DFT results

β-MoSi$_{2}$; DFT-r2SCAN; energy of formation: -0.44 eV per atom [experiment: MoSi2 (I4/mmm): formation enthalpy = -31.48 kcal/mol (298 K)]
CuO (P2/m), temperature: 300; r2SCAN+U; share of the heat-carrying phonons' scattering that is by four-phonon collisions at 300 K by the Boltzmann equation in r2SCAN+U: 5.9 %; free path beyond which half of the heat is carried at 300 K by the Boltzmann equation in r2SCAN+U: 65.8 nm
CsK2Sb (Fm-3m); r2SCAN+rVV10; bulk modulus: 16 GPa
WN2H2 (P-3m1); r2SCAN, for the best-conducting or the mean polarisation (remark: above a zero of ε1 at 0.78 eV that is too damped to count); energy of the lowest plasmon for the best-conducting or the mean polarisation: 4.07 eV
ThCoGe (Pnma); DFT-r2SCAN; largest atomic moment: 1.20 μB; magnetisation: 0.19 T; size of the spin polarisation at Fermi level: 19 %; lead of parallel spins over the best other order: 8 meV per magnetic atom
AgGaSi$_{2}$As$_{2}$P$_{2}$ (C2); DFT-r2SCAN; energy of formation: -0.19 eV per atom
NiBe$_{3}$(111) surface (Pm$\bar{3}$m), spin polarisation off; DFT-r2SCAN; work function: 5.15 eV
Os2IrB6 (Pmmn); DFT-r2SCAN; volume: 9.2 Å³ per atom
ZrNbN (P4/nmm); anisotropic Eliashberg theory in PBEsol; superconducting temperature by anisotropic Eliashberg theory: 6.0 K
Ba$_{3}$CaTe$_{2}$S$_{3}$ (P6$_{3}$/m), temperature: 600, bands: hse06, carriers: electrons, doping: 19; r2SCAN's bands fitted to HSE06's (with spin-orbit coupling); band gap of the bands used, in HSE06 with spin-orbit coupling: 0.93 eV
OsPtBeSi (P21); DFT-r2SCAN; shear modulus: 100 GPa; Young's modulus: 263 GPa
K2LiCoH6 (P-3m1); r2SCAN+rVV10; density: 2.02 g/cm³; energy above competing phases: -45 meV/atom; cohesive energy: 2.63 eV/atom